Simulation summary

Crystal  Symmetry  Case  Theory  Remark  Result
ordered Hf$_{0.5}$Zr$_{0.5}$Cr$_{2}$  F$\bar{4}$3m, #216  vanadium substitutional on chromium, sublattice concentration 1/16  r2SCAN  -  a 7.097 Å; average nearest-neighbor distance at the 6-coordinate dopant site 2.534 Å; relative change in volume per atom 0.666 %
AuAg$_{3}$  I4/mmm, #139  mercury substitutional on gold, sublattice concentration 1/8  r2SCAN  -  a 4.110 Å; cell length c 8.265 Å; average nearest-neighbor distance at the 12-coordinate dopant site 2.935 Å; relative change in volume per atom 0.649 %
TcBr3  Pmmn  W substituting for Tc, 12.5% W  r2SCAN+rVV10  -  a 5.950 Å; lattice constant b 11.14 Å; cell length c 6.433 Å; average nearest-neighbor distance at the 7-coordinate dopant site 2.536 Å; relative change in volume per atom 0.995 %
SnGe$_{5}$  C222$_{1}$, #20  boron substitutional on germanium (site 2 of 4), sublattice concentration 1/20  r2SCAN  -  a 5.757 Å; lattice constant b 17.19 Å; cell length c 5.744 Å; average nearest-neighbor distance at the 4-coordinate dopant site 2.145 Å; relative change in volume per atom -4.224 %
Nb$_{3}$CrFe$_{8}$  Cm, #8  gold substitutional on iron (site 1 of 4), sublattice concentration 1/24  PBEsol  doubtful  a 8.136 Å; lattice constant b 4.694 Å; cell length c 8.267 Å; average nearest-neighbor distance at the 6-coordinate dopant site 2.471 Å; relative change in volume per atom 2.345 %
CrAsTe  P2$_{1}$3, #198  -  PBEsol  -  a 6.273 Å; density 6.848 g/cm³; average distance from each atom to its closest neighbor 2.558 Å; minimum nearest-neighbour distance 2.521 Å
Ba$_{3}$InO  R$\bar{3}$m, #166  zinc substitutional on indium, sublattice concentration 1/7  r2SCAN  -  a 7.772 Å; cell length c 9.539 Å; average nearest-neighbor distance at the 12-coordinate dopant site 3.918 Å; relative change in volume per atom -0.242 %
Ag$_{5}$Al$_{7}$  P2/m, #10  -  r2SCAN  -  a 5.836 Å; lattice constant b 3.927 Å; cell length c 9.058 Å